Q: What does r²SCAN give for Hf4CN4 (I4/m) (treated as non-magnetic)?
A: The theoretical min. direct gap is 1.47 eV.

Q: What does r²SCAN give for Ag26MgF27 (Fm-3m)?
A: The ΔHf is -1.3 eV atom⁻¹.